DFT results

At the DFT (PBEsol) level, InAl3Bi4 (Cm) shows a lowest q = 0 optical phonon frequency ν_opt (minus sign if imaginary) of 24.05 cm^-1.
At the DFT (PBEsol) level, MgTeO4 (I-4) shows a theoretical minimum direct band gap of 3.002 eV.
At the revTPSS level, Mo (Im-3m) (+1.6% biaxial strain in the (111) plane) (remark: doubtful) shows an E_strained − E_unstrained of 11.74 meV atom⁻¹.
According to DFT (PBEsol), ZrIr₂In (I4/mmm) has a v_L (polycrystal) of 4.842 km/s, a shear sound speed (polycrystalline) of 2.551 km/s and a Θ_D (elastic) of 331.7 K.
At the optB86b-vdW level, SnZnSeTe (Pmn2₁) (remark: doubtful: it includes the strain energy of another functional's geometry) shows a ΔE_f of -0.33 eV/atom.
At the PBEsol+SOC level, Ge₂Sn₅C (Amm2) shows a N(E) within ~0.4 eV of E_F of 0.373 states/eV per atom.
At the PET-OMat-S (machine-learned potential) level, ZrTi₂Ru (P4/mmm) shows a G_VRH of 58.73 GPa, a Young's modulus (Voigt–Reuss–Hill average) of 153.2 GPa, a c11 of 242.6 GPa, a c12 of 89.28 GPa, a c13 of 85.55 GPa and a c33 of 182.9 GPa.
At the r2SCAN meta-GGA level, Si3Ge2Sn (I-4m2) shows a lowest q = 0 optical phonon frequency ν_opt (minus sign if imaginary) of 68.10 cm^-1, an average lattice thermal conductivity at 300 K of 30.30 W/(m·K), a κ_ph(300 K) perpendicular to the c axis of 35.39 W/(m·K) and a lattice thermal conductivity (κ_xx + κ_yy + κ_zz)/3 at 300 K with one isotope per element of 33.69 W/(m·K).